With GGA-PBEsol, we obtain for CoNiGeSi [Pm] (-1% biaxial strain in the (001) plane) a density of states within about 0.2 eV of the Fermi level of 0.354 states/eV per atom, an energy relative to the unstrained cell of 2.420 meV/atom and a mean in-plane stress, positive in tension of -3.096 GPa. Calculations on CdAl7 [Fm-3m] with GAM yield a bulk modulus of 107 GPa.